CoPt2Pd(110) [P4/mmm], 3.8 Å film by HSE06 -> calculated energy band gap 0.00 eV
CaIn2Bi2 [P63/mmc], tantalum dopant on a calcium site (Ta_Ca), 1 in 6 by mBEEF (remark: doubtful: it includes the strain energy of another functional's geometry) -> energy of substitution 5.04 eV
BaSrTa2N2O4 [Cm] by PBEsol -> CBM effective mass 0.50 m₀
Nb2VMo(110) [Fm-3m], 4.5 Å film by r²SCAN -> density of states N(E) averaged over approximately E_F ± 0.2 eV 1.590 states/eV per atom
double perovskite Sr2AlTaO6 [Fm-3m], Ga substituting for Al, 1 in 4 by GW (G₀W₀@PBE) -> calculated largest E_g near the Fermi energy 5.492 eV, calculated energy separation between the highest filled and lowest empty states 5.492 eV
MnPtSe4 [C2/m] by TM (remark: not the ground state) -> magnetic moment 0.50 Bohr magnetons per atom
Ag3PTe4 [Pmn21] by HISS -> calculated direct band gap 1.086 eV
SrCa2NSb [P4/mmm] by CAM-B3LYP -> calculated energy band gap 3.45 eV